We ran SCAN+rVV10 on Sc2AlSi2 (P4/mbm) and found that its DOS within ~0.4 eV of E_F is 0.342 states/eV per atom.

When W3MoSe2Te6 (#187) is calculated with HISS+SOC, the computed largest energy gap near the Fermi level is 0.330 eV and the computed E_gap (HOMO-LUMO) is 0.330 eV.

We ran r²SCAN on Hf4CN3(11-20) (#164) (film thickness 7.9 Å) and found that its work function φ is 3.91 eV.

Measurements on undoped BaSnO3 (perovskite, Pm-3m) find a band gap of 3.1 eV. When Sr_Ba in barium stannate (#74) (1/6 substitution) is calculated with HSE06, the computed largest energy gap near the Fermi level is 2.740 eV and the computed E_gap (HOMO-LUMO) is 2.740 eV.